DFT results

Compound, System, Theory, "Length of the Ge–O bond formed in the reaction, in the product geometry [angstrom]"
"Ge(111), with one Br on each top Ge atom", "etch step (*Ge)3GeBr + H2O(g) + H2O(g) → (*Ge)3Ge(OH) + HBr(g) + H2O(g) (H2O replacing Br, with a second H2O as the proton's relay), 1.25 nm² cell", r2SCAN+rVV10, 1.78